[PBE] GaSc2N3(10-10) [P-3m1], 5.5 Å slab: ionization potential = 5.33 eV
[PBE+D3(BJ)] ZrSnS2Te2 [P3m1], neutral Zr vacancy, 24-atom cell, from the pure elements (remark: doubtful: the cell, or its vacuum, may be too small for this result): formation energy = 4.95 eV